Computed values

At the r2SCAN+rVV10 level, monoclinic Ga₂BaAs₂ [P2₁/c, no. 14] shows a net magnetic moment μ of 0.00 μB/atom. At the HSEsol level, RbPS3 [P212121] shows a volume of 28.4 Å³ per atom. At the r2SCAN level, RbSrBi [P4/nmm] shows an ε_elec from r2SCAN of 6.03. According to r2SCAN, orthorhombic ordered Rb₀.₅Li₀.₅FeO₂ [Pma2, no. 28] has a calculated minimum vertical gap between the valence and conduction bands of 2.60 eV.